First-principles data

CoMnTe (space group F-43m) / r²SCAN / Te 5p orbital occupancy per atom: 4.4 / tellurium 5p band centre (filled states only, Fermi level at zero): -5.15 eV
SrY$_2$AgAu$_2$In$_3$ (space group Amm2) / r²SCAN / In 5s orbital occupancy per atom: 1.3 / indium 5s band centre (filled states only, Fermi level at zero): -5.63 eV / In 5p orbital occupancy per atom: 2.5 / indium 5p band centre (filled states only, Fermi level at zero): -2.34 eV
Ag2Zn3Al (space group C2/c) / r²SCAN / Ag 4d orbital occupancy per atom: 9.8 / silver 4d band centre (filled states only, Fermi level at zero): -5.74 eV / Zn 3d orbital occupancy per atom: 10 / zinc 3d band centre (filled states only, Fermi level at zero): -7.98 eV / Al 3p orbital occupancy per atom: 3.0 / aluminum 3p band centre (filled states only, Fermi level at zero): -4.18 eV
CaAg9Bi2 (space group R-3m) / r²SCAN / Ag 4d orbital occupancy per atom: 9.9 / silver 4d band centre (filled states only, Fermi level at zero): -4.80 eV / Bi 6s orbital occupancy per atom: 2.0 / bismuth 6s band centre (filled states only, Fermi level at zero): -10.85 eV / Bi 6p orbital occupancy per atom: 3.6 / bismuth 6p band centre (filled states only, Fermi level at zero): -2.72 eV
Ba$_2$YRuO$_6$ (barium yttrium ruthenate) (space group Fm$\bar{3}$m) / r²SCAN / Ba 5p orbital occupancy per atom: 5.9 / mean energy of the filled barium 5p states measured from the valence band edge: -11.38 eV / Y 4d orbital occupancy per atom: 1.4 / mean energy of the filled yttrium 4d states measured from the valence band edge: -3.21 eV / Ru 4d orbital occupancy per atom: 5.5 / mean energy of the filled ruthenium 4d states measured from the valence band edge: -4.22 eV
Sr$_2$Ni$_2$In (space group Cmmm) / r²SCAN / Ni 3d orbital occupancy per atom: 9.0 / nickel 3d band centre (filled states only, Fermi level at zero): -1.55 eV / In 5s orbital occupancy per atom: 1.6 / indium 5s band centre (filled states only, Fermi level at zero): -5.35 eV / In 5p orbital occupancy per atom: 2.6 / indium 5p band centre (filled states only, Fermi level at zero): -1.54 eV
Ba$_2$LaAg (space group P4mm) / r²SCAN / Ba 5p orbital occupancy per atom: 6.0 / barium 5p band centre (filled states only, Fermi level at zero): -14.47 eV / La 5d orbital occupancy per atom: 2.6 / lanthanum 5d band centre (filled states only, Fermi level at zero): -1.01 eV / La 4f orbital occupancy per atom: 0.1 / lanthanum 4f band centre (filled states only, Fermi level at zero): -1.04 eV
C$_{19}$H$_{14}$NP (space group P$\bar{1}$) / r2SCAN+rVV10 / N 2p orbital occupancy per atom: 3.5 / mean energy of the filled nitrogen 2p states measured from the valence band edge: -3.45 eV